First-principles data

Formula & Space group & Method & Surface energy σ [J/m^2] \\
\hline
lutetium scandium oxide(01$\bar{1}$2) surface & R$\bar{3}$ & r²SCAN+rVV10 & 1.53 \\